First-principles data

the gas-phase protolysis GeCl4 + CH3CH(CH3)OH → GeCl3OCH(CH3)2 + HCl was studied in PW6B95-D3(BJ)//ωB97X-D3(BJ) (remark: the same calculation in ωB97M-V missed its lab check on activation energies), where its enthalpy of activation at 298 K (singlet pathway, from separated reactants) equals 60.2 kJ/mol.
Within PBEsol, the Co solute atom at the (111) surface of cubic Pt (space group #225) (unreconstructed (332) vicinal face, close-packed B ledges with triangular microfacets, 12.8 Å terraces, Co(ad) in an hcp hollow on the terrace, one per 8.3 Å of ledge) is found to have a Co site moment, m(Co) of 2.2 μB.
The complex formed by Se-site O and a vacant W site (O(Se)–Va(W)) in 2H-WSe2 (2H polytype, at the measured lattice, charge -1, Cs symmetry, local vibrational mode: the 2nd highest of 4, an asymmetric W-O-W stretch) was studied in r2SCAN (remark: the ground state's spin is unsure), where its KE(defect O)/KE(mode) equals 0.95 and its tilt of the defect O atom's oscillation direction away from the c-axis equals 89 deg.
Ce-doped o-ZrO2 (Pca2₁) at 12.5% of the cation sites, with the dopants layered in successive adjacent cation planes perpendicular to a (zero external stress, Zr28Ce4O64 periodic cell, one domain, index 1 for the long axis and 3 for the polar axis, pointing along P relative to fluorite) was studied in PBEsol (remark: not checked against measurements), where its elastic modulus C11 equals 340 GPa, its elastic modulus C22 equals 358 GPa, its elastic modulus C33 equals 339 GPa, its elastic modulus C23 equals 122 GPa, its elastic modulus C13 equals 112 GPa and its elastic modulus C12 equals 145 GPa.
Within HSE06, Mg-site Ir (Ir(Mg)) in tetragonal MgZnSe2 (space group #115) (chemically ordered alloy) (remark: spin-orbit coupling matters here, and is left out; less sure for a partly filled d or f shell; the host's gap may be too narrow) is found to have a (2+/+) CTL above the VBM of 0.39 eV, a (2+/+) CTL below the CBM of 2.55 eV, a (+/0) CTL above the VBM of 1.02 eV, a (+/0) CTL below the CBM of 1.92 eV, a (0/-) CTL above the VBM of 2.52 eV and a (0/-) CTL below the CBM of 0.43 eV.
Within PBEsol on r2SCAN geometries, Pd diffusing by the vacancy mechanism in cubic RhAl (space group #221) (substitutional on the Al site, paired with an Al vacancy, chemical potentials limited by the elemental phases or spontaneous vacancy formation, competing compounds neglected) (remark: the same calculation in r2SCAN missed its lab check; may not be converged with the cell's size; an upper bound; diffusion in real samples may be far faster) is found to have an E_a for diffusion, equilibrium c_v, Rh-rich of 3.20 eV and an E_a for diffusion, equilibrium c_v, Al-rich of 5.14 eV.
Al-site Pt (Pt(Al)) in sapphire (Al2O3) (charge 0, spin 1/2, about C1 symmetry, nucleus: Pt with 6 O at 2.00 to 2.19 Å, part of the defect and with the most spin) was studied in HSE06 (remark: transition-metal guests' couplings missed their lab check; much of the isotropic part may be the PAW potential's error; the orbital term is left out, and may be large), where its average of the three principal values of the ¹⁹⁵Pt hyperfine tensor equals -618 MHz.
Within HSE06, a V_N–2H complex near the Al2O3/Al0.25Ga0.75N(0001) interface (Al2O3/Al0.25Ga0.75N interface 1, gallium-polar (0001) orientation of the Al0.25Ga0.75N, 1.5 Å into the Al0.25Ga0.75N) (remark: one site in one model; the defect moves or rebonds away from this site; not checked against measurements) is found to have a passivation energy gain relative to 2 free H atoms (positive = bound), for charge +1 both with and without the added atoms of 3.46 eV and a binding energy of 2 H atoms with respect to free atoms, positive for bound, Fermi level at the Al0.25Ga0.75N conduction-band edge of 4.85 eV.
The reaction O-GaEt2* + H2O2 → O-GaEt(OEt)* + H2O (oxidant's insertion; following O-H* + GaEt3 → O-GaEt2* + C2H6; the grafted Ga is bonded to one O and one OH of the surface) on (010)-oriented β-Ga2O3 with a hydroxylated surface, 5.8 terminal and 5.8 bridge-bonded OH per nm² (1.37 nm² simulation cell) was studied in transition-state theory on ωB97M-V//r2SCAN+rVV10 (remark: not checked against measurements; a higher saddle may lie on the way; a lower path may exist; a structure isn't fully relaxed; the barrier may be largely the molecule's release from another site), where its log10(rate/s⁻¹) per free site from the gas at 1 Torr, 200 °C equals -8.9, its log10(rate/s⁻¹) per free site from the gas at 1 Torr, 300 °C equals -7.1, its log10(rate/s⁻¹) per free site from the gas at 1 Torr, 400 °C equals -5.8, its log k (base 10, s⁻¹) referenced to the adsorbed state, T = 100 °C equals -13.8, its log k (base 10, s⁻¹) referenced to the adsorbed state, T = 200 °C equals -8.1 and its log k (base 10, s⁻¹) referenced to the adsorbed state, T = 300 °C equals -4.4.
Within r2SCAN+rVV10 on rescaled rev-vdW-DF2 geometries, Rh substituting for one Si atom at a depth of 4.9 Å in Ni/Si-terminated NiSi(111) (axes chosen so that b < a < c) (remark: the same calculation in rev-vdW-DF2 missed its lab check on pure metals) is found to have a substitution energy E_sub (Rh on the Si site, elemental solid reference states) of 1.77 eV.
Within rev-vdW-DF2, Ti(CH3NCH2)(N(CH3)2)3 adsorbed on Si/Ti-terminated C54-TiSi2(131) (axes a < b < c) is found to have a nearest surface Ti distance from adsorbate N of 2.12 Å, a d_C–H of the adsorbed species of 1.15 Å, a longest Ti-N bond length in the adsorbate of 2.19 Å and a longest C-N bond length in the adsorbate of 1.48 Å.
An O atom (bonded to 2 Si at 1.61 to 1.62 Å with an angle of 150°; 2.3 Å from the defect's centre; 6.5 Å into the amorphous SiO2 from the other interface) at an O vacancy (charge +1; spin moment 1 μB; 5.9 Å into the amorphous SiO2 from the interface) in a stack of amorphous SiO2 with an amorphous Al2O3 overlayer was studied in HSE06 ΔSCF (remark: atoms' shifts narrowly missed their lab check; one small model of the interface; the mean of any spin-split line; includes this model's interface dipole), where its O 1s binding energy shift relative to the average inside the defect-free amorphous Al2O3 equals 1.39 eV.